Calculations on a surface Hf atom (bonded to 6 O, and to N of the adsorbate; 0.9 Å below the adsorbate-free surface's top heavy atom) beside the adsorbed product of the step O-H* + O-Hf(C5H5)(NMe2)2* → (O)2Hf(C5H5)(NMe2)* + HNMe2 (earlier: HfCp(NMe2)3 binds at O-H and loses NMe2 as HNMe2) on hydroxylated monoclinic HfO2(001), with 7.6 bridging OH per nm² (coverage 0.95 per nm²) with r2SCAN ΔSCF on r2SCAN+rVV10 geometries (remark: its lab check passed, but had no case like this; its calibration, in a metal, may not carry over; the product may have lower forms; less sure for a transition metal in a compound) yield a Hf 4f7/2 BE (vs. E_vac of the adsorbate-free surface, one-point calibration to experiment) of 21.33 eV.